Computed values

| compound | symmetry | case | functional | remark | result |
|---|---|---|---|---|---|
| dissociation of adsorbed Si$_3$H$_8$ into adsorbed SiH$_3$SiH$_2$SiH$_2$ and adsorbed H on the Si-terminated (011) surface of PtSi (b < a < c setting) precovered with 5.1 F per nm² | - | slab area 1.58 × 10⁻¹⁴ cm² per cell | RPBE//rev-vdW-DF2 | it binds differently on the clean surface | ΔΔE_TS (covered − clean, each vs. gas phase) 0.52 eV |
| amorphous InGaZnO$_4$ bearing 6.9 OH groups per square nanometer | - | O atom (in C2H6AlO; bonded to H and Al; accepting an H bond from O) of the adsorbed product of the step O-AlEt2* + H2O → O-AlEt(OH)* + C2H6 (earlier: AlEt3 monomer binds at O-H and loses Et as C2H6), surface coverage 0.86 nm⁻² | HSE06 ΔSCF on r²SCAN+rVV10 geometries | its lab check passed, but had no case like this; one small patch, and a learned potential made the glass; the surface is metastable, as it has a lower form; the product may have lower forms | O 1s core-level binding energy (CLBE, from the surface's pre-adsorption vacuum level, aligned to one measured peak) 535.63 eV; O 1s BE shift from the substrate signal 1.10 eV |
| interstitial Zn near the interface of a-SiO$_2$ on a-InGaZnO$_4$ (interface model 2) | - | 3.9 Å into the amorphous SiO2 from interface 2, bonded to 3 O at charge +2, unbonded at charge 0 | r2SCAN | one site in one model; a lower electronic state wasn't relaxed; not converged with the cell's size; its depth differs with its charge; the same calculation in HSE06 missed its lab check | Hubbard U of the defect level, U_eff, with q = +1 as the middle charge state -0.55 eV |
| amorphous Ga-Zn mixed oxide with a molar Ga-to-Zn ratio of 1:2 | - | O atom (neighbours Ga at 1.83 Å (which has 4 O), Zn at 1.94 Å (4 O), Zn at 2.01 Å (4 O)), pristine, quenched model 6, 1 eV broadening, energies calibrated against the measured ZnO peak | r²SCAN with half a core hole | such values missed their lab check; a learned potential made the glass | oxygen K-edge photoabsorption onset (defined by σ reaching 0.25 Mb) 531.95 eV; absorption-weighted mean photon energy ⟨E⟩ at the O K edge from 528 to 548 eV 538.93 eV; O K-edge NEXAFS peak position (1st of 3) 534.3 eV; position of the 2nd of 3 oxygen K-edge absorption peaks 537.2 eV; hν at O K-edge XAS peak 3 of 3 541.9 eV |
| Ge(100)-(2×1) with singly Cl-capped dimer atoms and 18.8 O/nm² adsorbed | - | periodic surface cell, 1.28 nm² in area | r²SCAN+rVV10 | a rebuilt layer, which a real surface needn't reach | average Bader effective charge of introduced O bonded to 2 Ge, at least one at a height exceeding 0.6 Å above that O -1.27 e; ⟨d(O–Ge)⟩ for added O with 2-fold Ge coordination and at least one bonded Ge more than 0.6 Å above it 1.766 Å |
| aqueous cleavage of the Si-C bond of Si(OH)2-CH2 in the ring Si(OH)2CH2(SiH2CH2) (a cluster model of SiC or SiCO) by F⁻ | - | 3 additional explicit water molecules, 1 M etchant, associative mechanism | ωB97M-V/C-PCM//B3LYP-D4 | this method missed its lab check; the change with temperature is unreliable | base-10 logarithm of the per-bond Eyring rate in s⁻¹ at 80 °C and an etchant concentration of 1 mol L⁻¹ 1.6 |
| shorted parallel-plate capacitor made of (0001)-oriented WZ Al$_{0.67}$Sc$_{0.33}$N and (111)-oriented, titanium-terminated TiN electrodes | - | 8 cation planes thick, ordered alloy with zigzag chains of the rarer cation, rock-salt TiN strained to fit the film, single domain, with In in place of all the outermost cations at its top interface, polarized toward the top interface, planes counted from the interface that the polarization points away from | r²SCAN+rVV10 | not checked against measurements; the electrode is strained by up to 5.6%; an interface reacted | mean net Bader charge on the cations of cation layer 7 2.05 e; mean net Bader charge on the cations of cation layer 8 0.18 e |
| cubic InP | #216 | Si$_\text{In}$–P$_\text{In}$ complex, charge +2, spin 1/2, about Cs symmetry, nucleus: In with 4 P at 2.55 to 2.62 Å, 6.15 Å from the atom with the most spin | HSE06 | - | N↑ − N↓ in the atom's Voronoi cell 0.018 electrons; s-projected spin magnetization within the atom's PAW sphere 0.004 electrons; spin-up minus spin-down p occupation in the atom's PAW sphere 0.014 electrons; d contribution to the site's PAW-sphere spin magnetisation 0.001 electrons |
| rhombohedral perovskite LaAlO$_3$ | - | Ti$_\text{Al}$ center, lowest formation energy configuration for each q | DD-r²SCAN | rough, as the host's stress is far from linear; not checked against measurements | lowest eigenvalue of the elastic dipole tensor in charge state +1, with the Fermi level at the VBM (positive for lattice expansion) 6.8 eV; middle of the three eigenvalues of the elastic dipole P, charge state q = +1, Fermi level pinned at the VBM, P > 0 for expansion 7.5 eV; largest eigenvalue of the defect force-dipole tensor at charge +1, with the Fermi level at the valence band edge (positive when the defect expands the lattice) 7.5 eV |
| Si–O bond scission in Si(OH)$_3$-OSiH$_3$, a molecular model of SiO$_2$, via acidic hydrolysis with H$_3$O⁺ in water | - | 4 additional explicit water molecules, 1 M etchant, associative mechanism | ωB97M-V/SMD//B3LYP-D4 | this method missed its lab check; in ωB97M-V/SMD it lies below a neighboring minimum, so is no barrier from that side; probably too high, as the hydronium must stay beside the bond | free energy of the Si–O bond-forming transition state TS1 relative to the isolated reactants at 25 °C 61.6 kJ mol⁻¹; TS2 free energy referenced to the free reactants (H-transfer step, T = 25 °C) 80.9 kJ mol⁻¹ |
| elementary reaction cyclo[CH$_2$CH$_2$CH$_2$CHCH]_ads → cyclo[CH$_2$CH$_2$CHCHCH]_ads + H_ads over Ni/Si-terminated NiSi(010) (axis setting b < a < c) | - | - | optB88-vdW//rev-vdW-DF2 | not checked against measurements | Δ$_r$E for separately adsorbed species 0.30 eV |
| HfZrO4 | Pc | W on Hf's site next to Y on Hf's site, polar orthorhombic phase, Hf and Zr in alternate (001) planes, charge 0, spin 1/2, about C1 symmetry, nucleus: Zr with 7 O at 2.02 to 2.27 Å, 3.41 Å from the atom with the most spin | PBEsol on HSE06 geometries | hardly checked against measurements for such a metal; the isotropic part is numerically unsure by about 3 MHz; the isotropic part lacks core polarization | isotropic hyperfine parameter a for zirconium-91 -6.15 MHz |
| gas-phase dissociative ionization e⁻ + Zr(OMe)3(OSiMe3) → Zr(OMe)2(OSiMe3)⁺ (rearranged) + OCH3 + 2 e⁻ | - | - | B2GP-PLYP-D3(BJ)//ωB97X-D3(BJ) | not checked against measurements | thermochemical reaction threshold ΔE(0 K) 10.54 eV |
| gas-phase abstraction Ru(cod)(CO)3 + NH2 → Ru(cyclo[CH2CH2CHCHCH2CHCHCH])(CO)3 + NH3 | - | cod: 1,5-cyclooctadiene | transition-state theory with Eckart tunneling on r²SCAN-D4//ωB97X-D3(BJ) | not checked against measurements | log10 of the bimolecular rate constant in cm³/(molecule·s) at 100 °C (high-pressure limit) -11.7; log10 of the bimolecular rate constant in cm³/(molecule·s) at 200 °C (high-pressure limit) -12.0; log10 of the bimolecular rate constant in cm³/(molecule·s) at 300 °C (high-pressure limit) -12.2; log10 of the bimolecular rate constant in cm³/(molecule·s) at 400 °C (high-pressure limit) -12.3 |
| α-cristobalite SiO2(101) with 2.4 OSiMe3 and 2.4 OH per nm² | - | Cl atom (bonded to Ta; Cl-Ta 2.26 Å) of intact adsorbed TaCl5, coverage 0.61 per nm² | PBEsol ΔSCF on r²SCAN+rVV10 geometries | not checked against measurements; one of several forms of this termination | Cl 2p3/2 core-level shift vs. the mean of the 5 Cl atoms bonded to Ta in gas-phase TaCl$_5$ -1.38 eV |
| cubic In$_2$O$_3$ | - | Sn$_\text{In}$–N$_\text{O}$ complex, lowest formation energy configuration for each q | DD-r²SCAN | not checked against measurements | relaxation volume in charge state 0 -0.3 Å³; minimum dE_f/dε over defect orientations for biaxial tensile strain in the (001) plane, charge state 0 2 meV/%; largest (most positive or least negative) strain derivative of the formation energy among defect orientations, (001) biaxial tension, q = 0 5 meV/%; rate of change of the formation energy with uniaxial-stress tensile strain along [110], q = 0, lowest value over orientations -6 meV/%; highest slope of formation energy vs. tensile strain among defect orientations, uniaxial stress along [110], charge 0 7 meV/% |
| Hf(CH$_3$)* + H* → Hf* + CH$_4$* on Hf/N-terminated HfN(100) | - | - | harmonic transition-state theory on optB88-vdW//rev-vdW-DF2 | the same calculation in rev-vdW-DF2 missed its lab check on barriers; the saddle is only one stage's, and another may be higher; DFT didn't follow the whole path | log10 k$_b$ (s⁻¹ per site, unit coverages) at 300 °C 10.3 |
| gas-phase ligand exchange TaCp(CO)4 + AlCl3 → TaCl(CO)4 + AlCpCl2 | - | - | PBE0-D3(BJ)//ωB97X-D3(BJ) | not checked against measurements | relative enthalpy ΔH of the singlet TS in step 1 of 2 at 298 K (separated reactants as zero) 55.3 kJ mol⁻¹ |
| short-circuited Al(001)/PbTiO$_3$(001)/Al(001) capacitor with a tetragonal P4mm film | - | 16 cation planes thick, ending in TiO2 below and PbO above, fcc Al strained to fit the film, abrupt single-domain model, at the top electrode | PBEsol on r²SCAN+rVV10 geometries | the same calculation in r2SCAN+rVV10 missed its lab check; carriers spilled into the film in r2SCAN+rVV10, so barriers and fields reflect a pinned band edge, not the interface; an electrode reconstructed; sensitive to the k-mesh; includes any change in the interface's bonding | Δφ$_{Bn}$ on switching P from pointing toward the electrode to pointing away from it -0.04 eV |
| ZrC | #225 | tensile axis ∥ [100], all other σ$_{ij}$ = 0 | r2SCAN | past the first instability in r2SCAN | strain perpendicular to both the pulling direction and [010] at 25% axial extension -2.7 %; strain perpendicular to both the pulling direction and [010] at 27.5% axial extension -2.9 % |
| hydroxylated monoclinic ZrO$_2$ ($\bar{1}$11) facet with 4.5 μ-OH groups per nm² | - | F atom (bonded to Si) of intact adsorbed SiF4, surface coverage 0.75 nm⁻² | HSE06 ΔSCF on r²SCAN+rVV10 geometries | not checked against measurements; a bond of the surface opens | F 1s XPS chemical shift referenced to the F atom bonded to Si in the free SiF$_4$ molecule -4.52 eV |
| reconstruction of clean monoclinic HfO$_2$(001) in which S was then put in place of O at 2.8 per nm² | - | recoil ejection of HfS from the surface, HfS (bridging ligands included) given a 18.43 eV kick normal to and out of the surface, 4 Hf-O, 1 Hf-S and 1 S-Hf bonds to the surface, Hf lying 1.16 Å below the top atom, 1.06 nm² lateral cell, 0 K, one MD run, desorbing fragment = kicked atoms with retained ligands, minus any that broke loose | r²SCAN molecular dynamics | - | perpendicular kinetic energy of the ejecting fragment, t = 128.03 fs 3.05 eV; perpendicular kinetic energy of the ejecting fragment, t = 161.03 fs 2.00 eV; perpendicular kinetic energy of the ejecting fragment, t = 201.88 fs 1.34 eV; perpendicular kinetic energy of the ejecting fragment, t = 247.37 fs 1.16 eV |
| a regular Si-N bond near the interface of Si3N4 on the polar faces of Al0.25Ga0.75N | - | 1.1 Å into the amorphous Si3N4 from interface 2, the N face, (000-1), of Al0.25Ga0.75N against Si3N4, total charge 0, reaction: Si-N + H2 → Si-H + H-N | RPBE + transition-state theory with a kT/h prefactor | one path at one site in one model; the bonds that change differ from those named; not checked against measurements | log10(k$_f$/s⁻¹) with zero-point energy correction at 125 °C -19.5; log10(k$_f$/s⁻¹) with zero-point energy correction at 400 °C -6.0; log10(k$_{rev}$/s⁻¹) with zero-point energy correction at 125 °C -12.0; log10(k$_{rev}$/s⁻¹) with zero-point energy correction at 400 °C -1.6 |
| wurtzite CdS | P63mc | interstitial Ar | r²SCAN+rVV10 with HSE06 band edges | a lower state may be missing | only thermodynamically stable charge state 0.00 e |
| pristine tungsten (100) surface | - | recoil ejection of W from the surface, 25° off-normal (outward) kick at a random open azimuth to the topmost W with 9 W-W bonds to the surface, 13.4 eV, one trajectory, 0.80 nm² cell, 0 K | r²SCAN molecular dynamics | - | peak retarding force on the recoiling tungsten atom 3.47 eV/Å; vertical rise Δz of W at maximum force 0.74 Å; zenith angle of the direction of travel as the ejected W clears the surface 72 °; surface-parallel component of the W kinetic energy at escape 3.82 eV; total kinetic energy of the slab atoms at the moment the W comes clear 0.96 eV; displacement of the most displaced slab atom as the tungsten atom clears the surface 0.37 Å |
| c-Si | - | S$_\text{Si}$–Pt$_\text{Si}$ complex, charge -2, C1 symmetry, local vibrational mode: the highest of 2, an asymmetric Si-S-Si stretch | HSE06 at r²SCAN's lattice | - | harmonic frequency calculated in the 64-atom host supercell with one k-point 596 cm⁻¹ |
| rutile TiO$_2$ supercell (16 formula units) with 1 Bi and 1 Ta substituting for Ti atoms | - | lowest-energy arrangement identified, zero stress, space group P1, ideal rutile cell setting with a ≤ b | r²SCAN+rVV10 | not checked against measurements; the rutile cell can't hold a distortion that may lower it; functionals disagree on how polar it is; the cell is polar, so this may be a frozen ferroelectric's response; undoped rutile TiO2 comes out much too soft; includes local shifts around the defects | polarization estimated from nominal ionic charges 6.4 μC/cm² |
| rutile GeO$_2$ | #136 | H$_\text{i}$–v$_\text{O}$ complex, charge +1, C2v symmetry, local vibrational mode: the highest of 3 | HSE06 at r²SCAN's lattice | the H fills the vacancy | ν$_{harm}$ 1332 cm⁻¹ |
| amorphous In-Ga-Zn oxide (In:Ga:Zn = 10:1:1) | - | O atom (bonded to 3 In; 3.57 Å from the defect) at interstitial H (charge -1; as H on metal; nearest metals In at 1.8 Å, In at 2.8 Å, Zn at 2.9 Å, Ga at 3.2 Å and In at 3.2 Å) | HSE06 on r²SCAN geometries | such values missed their lab check; a learned potential made the glass; usually not the lowest form at this charge; includes a lasting rearrangement of the glass; the sign means little, as η is near 1 | C_Q(¹⁷O) 5.03 MHz |
| V_Ge near the fully strained Si$_{0.5}$Ge$_{0.5}$/Si(001) heterointerface | - | at a depth of 7.7 Å in the Si$_{0.5}$Ge$_{0.5}$ from interface 1, with 3 Ge + 1 Si as nearest neighbors | HSE06 | one site in one model | net spin polarization N↑ − N↓ in charge state -1 1 Bohr magnetons; R$_{min}$(Ge-Ge) across the vacancy (charge -1) 2.78 Å; max. Hirshfeld spin per atom (Si, q = -1) 0.29 Bohr magnetons |
| the reaction SiH3Cl* → SiH3* + Cl* on Si-terminated Mo3Si(110) precovered with 5.9 I per nm² | - | 1.35 nm² cell | harmonic transition-state theory on rev-vdW-DF2 | this method missed its lab check on clean surfaces' barriers; an adsorbed state may be short-lived | log10 k$_b$ (s⁻¹ per site, unit coverages) at 300 °C 10.4 |
| reactant adduct in the vapor-phase ligand-exchange step TaH$_2$Br$_3$ + AlH$_3$ → TaH$_3$Br$_2$ + AlH$_2$Br | - | singlet state | r²SCAN-D4//ωB97X-D3(BJ) | not checked against measurements | H − H(separated reactants) at 298 K -139.6 kJ mol⁻¹ |